Calculated properties

Calculations on HfNiAuSi2 [I-4m2] with vdW-DF yield a DOS near EF (about ±0.4 eV) of 0.353 states/eV per atom.
Calculations on CaCe3Se2S2 [Cmmm] (1 + 1 superlattice) with DFT-PBEsol yield a DOS near EF (about ±0.4 eV) of 2.968 states/eV per atom, a spin polarisation in the vicinity of the Fermi level of 57.86 % and a highest spin magnetic moment among all atomic sites of 0.832 μ_B.
Calculations on Sr2Fe2As2N [C2/m] with DFT (LDA) yield a DOS near EF (about ±0.4 eV) of 0.593 states/eV per atom.
With WC, we obtain for FeMoCoPt [P4/mmm] (2 + 2 superlattice) a DOS near EF (about ±0.4 eV) of 0.936 states/eV per atom, a spin polarisation in the vicinity of the Fermi level of -12.70 % and a highest spin magnetic moment among all atomic sites of 2.618 μ_B.
With DFT-r2SCAN, we obtain for tetragonal Mo8NbTa [P4/m] (1 + 1 superlattice) a DOS near EF (about ±0.4 eV) of 0.495 states/eV per atom.
With DFT-PBEsol, we obtain for monoclinic Ga2Y [C2/m] a DOS near EF (about ±0.4 eV) of 0.453 states/eV per atom.
Calculations on orthorhombic AlFe4GaTi2 [Pmma] (2 + 2 superlattice) with DFT-r2SCAN (remark: doubtful) yield a DOS near EF (about ±0.4 eV) of 0.651 states/eV per atom, a spin polarisation in the vicinity of the Fermi level of -15.81 % and a highest spin magnetic moment among all atomic sites of 2.043 μ_B.
With DFT-r2SCAN, we obtain for cubic AlCdFe6 [Pm-3] (1 + 1 superlattice) a DOS near EF (about ±0.4 eV) of 0.713 states/eV per atom, a spin polarisation in the vicinity of the Fermi level of -52.14 % and a highest spin magnetic moment among all atomic sites of 2.790 μ_B.